According to r²SCAN, Ni$_2$Au$_2$In$_5$Bi (#156) has a formation energy per atom of -0.09 eV/atom.
According to optB86b-vdW, C48H20I4 (P-1) (remark: doubtful: it includes the strain energy of another functional's geometry) has a formation energy per atom of 0.05 eV/atom.
At the PET-OMat-S (machine-learned potential) level, Ba$_2$InBi$_5$ (#107) shows a formation energy per atom of -0.43 eV/atom.
At the MACE-MPA-0 (machine-learned potential) level, ordered ZnSe$_{0.2}$Te$_{0.8}$ (#119) shows a formation energy per atom of -0.53 eV/atom.
At the HSE06 level, Ba$_2$Mg$_4$CoPt (#6) (remark: doubtful: it includes the strain energy of another functional's geometry) shows a formation energy per atom of -0.28 eV/atom.
According to PET-OMat-S+D3(BJ) (machine-learned potential), MgHg$_4$SeTe$_4$ (#160) has a formation energy per atom of -0.23 eV/atom.
According to LDA, NaAlSe$_2$ (#122) (remark: doubtful: it includes the strain energy of another functional's geometry) has a formation energy per atom of -1.03 eV/atom.
According to TPSS, Nb$_2$Ge (#139) (remark: doubtful: it includes the strain energy of another functional's geometry) has a formation energy per atom of -0.32 eV/atom.
At the PET-OMat-S (machine-learned potential) level, Cd$_3$SnZnTe$_5$ (#160) shows a formation energy per atom of -0.27 eV/atom.
According to HSE06, CeNiSi (I41md) has a formation energy per atom of -0.80 eV/atom.
At the PET-OMat-S (machine-learned potential) level, carbon diselenide (#164) (remark: doubtful: it includes the strain energy of another functional's geometry) shows a formation energy per atom of 1.32 eV/atom.
According to MACE-MPA-0 (machine-learned potential), Ta5Au3 (P4/mmm) has a formation energy per atom of -0.05 eV/atom.
At the WC level, Ru$_2$PO$_5$ (#141) (remark: doubtful: it includes the strain energy of another functional's geometry) shows a formation energy per atom of -1.24 eV/atom.
At the r2SCAN+rVV10 level, PdNiGe (P4/nmm) shows a formation energy per atom of -0.46 eV/atom.
At the PBEsol+D3(BJ) level, Mg6Cd2Zn4Te3Se9 (Pm) (remark: doubtful: it includes the strain energy of another functional's geometry) shows a formation energy per atom of -0.72 eV/atom.
According to PBEsol, Sr$_4$MgZn$_3$Ge$_4$ (#44) has a formation energy per atom of -0.52 eV/atom.
According to PET-OMat-S (machine-learned potential), TiFe$_4$In (#216) has a formation energy per atom of -0.15 eV/atom.
According to AM05, Zr$_4$Ti$_4$Ag$_3$Hg (#107) (remark: doubtful: it includes the strain energy of another functional's geometry) has a formation energy per atom of -0.12 eV/atom.
At the TM level, Ru$_2$Pt$_4$CoCu (#21) (remark: doubtful: it includes the strain energy of another functional's geometry) shows a formation energy per atom of 0.05 eV/atom.
At the vdW-DF3-opt1 level, Sc$_2$Sn$_3$N$_4$ (#164) shows a formation energy per atom of -0.76 eV/atom.
At the LDA level, Ni$_2$CuGa (#123) shows a formation energy per atom of -0.32 eV/atom.
According to PBEsol, Fe$_7$Co$_2$ (#164) has a formation energy per atom of -0.01 eV/atom.
According to HSE06, MnFeNi$_4$Ga$_2$ (#123) (remark: doubtful: it includes the strain energy of another functional's geometry) has a formation energy per atom of -0.39 eV/atom.
According to PBEsol, WP4 (C2/c) has a formation energy per atom of -0.32 eV/atom.
According to PET-OMat-S (machine-learned potential), W$_3$Al (#123) has a formation energy per atom of 0.11 eV/atom.
At the HSE06+D3(BJ) level, C$_{10}$H$_8$P$_3$O$_6$V (#5) (remark: doubtful: it includes the strain energy of another functional's geometry) shows a formation energy per atom of -0.31 eV/atom.
According to HSE06, Pd$_3$AuIn$_5$Sn$_3$ (#8) has a formation energy per atom of -0.45 eV/atom.
At the PET-MAD-S 1.6 (machine-learned potential) level, Sb$_2$Ga$_2$S$_3$Te$_3$ (#160) (remark: doubtful: it includes the strain energy of another functional's geometry) shows a formation energy per atom of -0.28 eV/atom.
At the r²SCAN level, AgCu$_2$HfSe$_4$ (#121) shows a formation energy per atom of -0.57 eV/atom.
According to LDA, Rb$_2$NaCoH$_6$ (#164) has a formation energy per atom of -0.36 eV/atom.
At the OFR2 level, GaAl$_3$N$_2$P$_2$ (#156) shows a formation energy per atom of -0.60 eV/atom.
According to r²SCAN, Cr$_5$W$_2$ (#139) (remark: doubtful: the reference from which the result counts may be unsound) has a formation energy per atom of 0.30 eV/atom.